Simulation summary

(101) surface of α-cristobalite SiO2 with a single-silanol density of 4.9 nm⁻², N atom (in a molecule with no bond to the surface; bonded to 2 C and Si; accepting an H bond from O) of intact adsorbed trimethyl(pyrrolidino)silane, coverage = 0.61/nm2 | PBEsol ΔSCF on r²SCAN+rVV10 geometries (remark: its lab check passed, but had no case like this) | core-level N 1s binding energy (from the vacuum level of the adsorbate-free surface, calibrated to one measured line) 404.25 eV
non-crystalline Si3N4 functionalized with NH2 at 4.3 groups/nm² and NH at 4.3 groups/nm², surface N atom (bonded to 2 H and 2 Si; donating an H bond to O; 1.0 Å below the adsorbate-free surface's top heavy atom) beside reacted hexafluoroacetylacetone (enol) (split into C5HF6O2 (with no bond to the surface) and H (on N)), coverage = 0.86/nm2 | r²SCAN ΔSCF on r²SCAN+rVV10 geometries (remark: its lab check passed, but had no case like this; one small patch, and a learned potential made the glass; the surface is metastable, as it has a lower form; other products may be lower) | core-level N 1s binding energy (from the vacuum level of the adsorbate-free surface, calibrated to one measured line) 403.28 eV | core-level N 1s binding-energy shift (relative to the substrate's own line) 2.26 eV | initial-state part of the N 1s shift (relative to the substrate's own line) 1.68 eV | final-state (screening) part of the N 1s shift (relative to the substrate's own line) 0.58 eV
hydroxylated m-HfO2(-111) with terminal and bridging OH coverages of 2.3 and 2.3 nm⁻², N atom (bonded to 2 C and Zr; one of 2 alike) of intact adsorbed Zr(NMe2)4, coverage = 0.76/nm2 | HSE06 ΔSCF on r²SCAN+rVV10 geometries (remark: its lab check passed, but had no case like this; at best metastable, as a reacted form is lower) | core-level N 1s binding energy (from the vacuum level of the adsorbate-free surface, calibrated to one measured line) 402.71 eV
pristine (0001) facet of α-phase Al2O3, N atom (bonded to 2 C and Hf, and to Al of the surface; one of 3 alike) of intact adsorbed Hf(NEtMe)4, coverage = 0.73/nm2 | HSE06 ΔSCF on r²SCAN+rVV10 geometries (remark: its lab check passed, but had no case like this) | core-level N 1s binding energy (from the vacuum level of the adsorbate-free surface, calibrated to one measured line) 403.54 eV
Ir(111) slab with a p(2×2) array of O adatoms in threefold fcc positions (¼ monolayer), N atom (bonded to 2 C and Zr; N-C 1.45 Å, N-Zr 2.11 Å) of intact adsorbed ZrCp(NMe2)3, coverage = 0.98/nm2 | r²SCAN ΔSCF on r²SCAN+rVV10 geometries (remark: its lab check passed, but had no case like this; the hole is probably overscreened in this small cell; a charge-transfer final state, so the main line may lie higher) | core-level N 1s binding energy (from the Fermi level, calibrated to one measured line) 397.23 eV
clean Si(100)-p(2×2) with buckled dimers, N atom (bonded to 2 C and Ta; one of 3 alike) of intact adsorbed Ta(NMe2)5, coverage = 0.85/nm2 | PBEsol ΔSCF on r²SCAN+rVV10 geometries (remark: its lab check passed, but had no case like this; partly dissociated, with a bond stretched by over 18%; at best metastable, as a reacted form is lower; less sure, as electrons probably drifted into a level that the hole pulls down) | core-level N 1s binding energy (from the vacuum level of the adsorbate-free surface, calibrated to one measured line) 404.85 eV
clean TiN(100) slab, N atom (bonded to 2 H and C, and to Ti of the surface) of intact adsorbed BuNH2, coverage = 0.86/nm2 | PBEsol ΔSCF on r²SCAN+rVV10 geometries (remark: its lab check passed, but had no case like this; the hole is probably overscreened in this small cell) | core-level N 1s binding energy (from the Fermi level, calibrated to one measured line) 400.70 eV | core-level N 1s binding-energy shift (relative to the substrate's own line) 3.26 eV
bare AlN(10-10), N atom (bonded to 2 C and Si) of intact adsorbed SiH(NMe2)3, coverage 1.08 per nm² | PBEsol ΔSCF on r²SCAN+rVV10 geometries (remark: its lab check passed, but had no case like this; at best metastable, as a reacted form is lower) | core-level N 1s binding energy (from the vacuum level of the adsorbate-free surface, calibrated to one measured line) 405.19 eV | core-level N 1s binding-energy shift (relative to the substrate's own line) 3.84 eV